Calculated properties

With CCSD(T)//PBE0-D3(BJ), we obtain for the gas-phase reaction Rh(Me-amd)(C2H4)2 + H2 → RhH(C2H4)2 + HMe-amd (Me-amd: N,N'-dimethylacetamidinato) (remark: not checked against measurements) an enthalpy change of the reaction at 298 K of 105.6 kJ/mol. Calculations on the oxygen-transfer redox reaction MoI4(g) + N2O(g) → MoOI4(g) + N2(g) with ωB97M-V//ωB97X-D3(BJ) (remark: this method missed its lab check on transition metals' reaction enthalpies) yield a ΔH of reaction at 298 K of -234.8 kJ/mol, a ΔrG(100 °C, 1 bar) of -235.2 kJ/mol, a ΔrG(200 °C, 1 bar) of -235.8 kJ/mol, a ΔrG(300 °C, 1 bar) of -236.5 kJ/mol and a ΔrG(400 °C, 1 bar) of -237.3 kJ/mol. With ωB97M-V//ωB97X-D3(BJ), we obtain for the gas-phase reaction Al(CH3)3 + Si(OH)(OSiH3)3 → Al(CH3)2(OH) + Si(CH3)(OSiH3)3 (second reactant: a molecular model of a lone silanol; surface modeled: silica) (remark: not checked against measurements) a ΔH of reaction at 298 K of -41.3 kJ/mol, a ΔrG(100 °C, 1 bar) of -35.4 kJ/mol, a ΔrG(200 °C, 1 bar) of -34.7 kJ/mol, a ΔrG(300 °C, 1 bar) of -34.1 kJ/mol and a ΔrG(400 °C, 1 bar) of -33.7 kJ/mol. With r2SCAN-D4//ωB97X-D3(BJ), we obtain for the gas-phase insertion SiH(N(CH3)2)3 + SiH2 → CH3N(CH3)Si(N(CH3)2)(SiH3)N(CH3)CH3 a ΔH of reaction at 298 K of -243.6 kJ/mol. Calculations on the homogeneous gas reaction in which Rh(CH2CHCH2)(CO)2 oxidatively adds NH3 to afford RhH(CH2CHCH2)(NH2)(CO)2 with PBE0-D3(BJ)//ωB97X-D3(BJ) (remark: the same calculation in ωB97M-V missed its lab check on transition metals' reaction enthalpies; a species has a lower, rearranged form) yield a ΔH of reaction at 298 K of 123.4 kJ/mol. With PW6B95-D3(BJ)//ωB97X-D3(BJ), we obtain for the gas-phase reaction BCl3 + HN(CH3)2 → BCl2N(CH3)2 + HCl a ΔH of reaction at 298 K of -66.7 kJ/mol. With CCSD(T)//PBE0-D3(BJ), we obtain for the gas-phase reaction SnH3(NEtMe) → SnH4 + MeN=CHMe (remark: not checked against measurements) an enthalpy change of the reaction at 298 K of 60.1 kJ/mol. With ωB97M-V//PBE0-D3(BJ), we obtain for the gas-phase reaction InMe2(OiPr) + HF → InMeF(OiPr) + CH4 (remark: not checked against measurements) an enthalpy change of the reaction at 298 K of -95.2 kJ/mol, a reaction Gibbs free energy at 298 K and 1 bar of -90 kJ/mol, a reaction Gibbs free energy at 500 K and 1 bar of -86 kJ/mol and a reaction Gibbs free energy at 700 K and 1 bar of -82 kJ/mol. With optB88-vdW//PBE0-D3(BJ), we obtain for the gas-phase reaction SiI(CH3)3 → Si(CH3)3 + I (remark: not checked against measurements) a molar reaction enthalpy at 298 K of 323.8 kJ/mol. With r2SCAN-D4//PBE0-D3(BJ), we obtain for the gas-phase reaction Zr(OMe)4 + HF → ZrF(OMe)3 + MeOH (remark: not checked against measurements) an enthalpy change of the reaction at 298 K of -51.6 kJ/mol. With ωB97M-V//PBE0-D3(BJ), we obtain for the gas-phase reaction Hf(MeCp)2Me(OMe) + HF → Hf(MeCp)2MeF + MeOH (remark: not checked against measurements) an enthalpy change of the reaction at 298 K of -50.8 kJ/mol, a reaction Gibbs free energy at 298 K and 1 bar of -59 kJ/mol, a reaction Gibbs free energy at 500 K and 1 bar of -65 kJ/mol and a reaction Gibbs free energy at 700 K and 1 bar of -70 kJ/mol. With rev-vdW-DF2//PBE0-D3(BJ), we obtain for the gas-phase reaction Al(CH3CH(CH2)CH3)2(iPr-amd) → AlH(CH3CH(CH2)CH3)(iPr-amd) + CH3C(CH2)CH3 (iPr-amd: N,N'-diisopropylacetamidinate) (remark: the same calculation in ωB97M-V missed its lab check) a molar reaction enthalpy at 298 K of 95.1 kJ/mol.